## monoclinic Pt₆Ag₅(100) surface (C2/m), 22.1 Å thick
HSE12 results
density of electronic states g(E) within roughly 0.2 eV on either side of the Fermi level: 0.404 states/eV per atom

## orthorhombic TaCrFe₂Ir₁₂ (Pmm2)
BEEF-vdW results
remark: not the ground state
density of electronic states g(E) within roughly 0.4 eV on either side of the Fermi level: 0.888 states/eV per atom
spin polarisation near the Fermi level: 16.40 %
maximum local spin moment: 2.905 μ_B

## tetragonal WSi₂C₃(100) surface (I4̄m2), 4.7 Å thick
GGA-PBEsol results
WF: 5.2 eV

## orthorhombic Mn₄BeSn₇ (Immm), middle impurity pair
GGA-PBEsol results
closest separation of the Be atom pair: 4.336 Å

## orthorhombic Pd₂B(010) surface (Pnnm), 7.6 Å thick
GGA-PBEsol results
remark: doubtful
density of electronic states g(E) within roughly 0.2 eV on either side of the Fermi level: 0.297 states/eV per atom

## tetragonal YCuC (P4₂/mmc)
HSE results
density of electronic states g(E) within roughly 0.4 eV on either side of the Fermi level: 0.154 states/eV per atom

## Hf₂ZnN, thin (112̄0)-oriented layer, thickness ≈ 10 Å, indices referred to the ordered cell, Cd substituted for the outermost Zn
r²SCAN results
WF: 3.6 eV

## tetragonal AuAg₂Sn (I4̄m2)
r²SCAN results
unit-cell parameter a: 4.371 Å
lattice constant c: 7.930 Å
ρ_calc: 11.65 g/cm^3
average nearest-neighbor distance ⟨dNN⟩: 2.951 Å
minimum interatomic distance: 2.951 Å

## Mg2CdZnO4 (I-42m)
HSE results
calculated minimum direct band gap: 2.993 eV
hole conductivity effective mass (directional harmonic mean): 0.908 mₑ

## rhombohedral NiGaF₆ (R3̄), cadmium on the gallium site, site fraction 1/4
optB88-vdW results
density of electronic states g(E) within roughly 0.4 eV on either side of the Fermi level: 0.223 states/eV per atom
spin polarisation near the Fermi level: 82.81 %
total spin moment ms of the cell: 3 μ_B
maximum local spin moment: 0.759 μ_B

## monoclinic Cu₂AgZn₄ (C2/m)
PET-OMat-S (machine-learned potential) results
remark: doubtful
cell volume per atom: 15 Å3/atom

## tetragonal Nb₈W(110) surface (I4/mmm), 20.8 Å thick
HSE results
remark: doubtful: it includes the strain energy of another functional's geometry
specific surface energy: 2.3 J/m²

## monoclinic HfZrTiTeSe₅ (Cm)
SevenNet-0 (machine-learned potential) results
remark: doubtful: it includes the strain energy of another functional's geometry
E_mix (ref. HfZrTiTe₆ and HfZrTiSe₆, both Cm): -3.295 meV per atom

## triclinic AgSb₂F₁₂ (P1̄)
HSE06+D3(BJ) results
density of electronic states g(E) within roughly 0.4 eV on either side of the Fermi level: 0.170 states/eV per atom

## tetragonal CsRbOsO₄ (I4̄)
CAM-B3LYP results
calculated largest gap near EF: 5.861 eV
calculated energy gap between occupied and unoccupied states: 5.861 eV

## HfPdCu, thin (110)-oriented layer, ca. 7 Å thick
HSE results
calculated bandgap energy: 0.0 eV

## CdI2-type NiO₂, zinc on the nickel site, x_Zn = 11.1%
rVV10 results
total spin moment ms of the cell: 2 μ_B
maximum local spin moment: 0.235 μ_B

## rhombohedral TaNb₂Co₉(0001) surface (R3̄m), 18.5 Å thick
r²SCAN results
remark: doubtful
WF: 4.9 eV

## tetragonal ScNi₄As₂ (P4₂/mnm)
r2SCAN+SOC results
density of electronic states g(E) within roughly 0.4 eV on either side of the Fermi level: 0.708 states/eV per atom

## rhombohedral CoPt₃Ni₃ (R3m)
GAM results
remark: doubtful: it includes the strain energy of another functional's geometry
formation energy from the elements: 0.0 eV per atom

## monoclinic La₃NPSb(010) surface (P2₁/m), 12.9 Å thick
HSE results
calculated minimum direct band gap: 0.836 eV

## cubic Ba₂ZrPdO₆ (Fm3̄m)
HISS results
calculated largest gap near EF: 3.897 eV
calculated energy gap between occupied and unoccupied states: 3.897 eV

## trigonal AuNiBi₂(101̄0) surface (P3̄m1), 11.3 Å thick
HSE results
remark: doubtful: it includes the strain energy of another functional's geometry
specific surface energy: 0.5 J/m²

## rhombohedral NaAgTeI₆ (R3)
HSE06+D3 results
bulk modulus B0: 9 GPa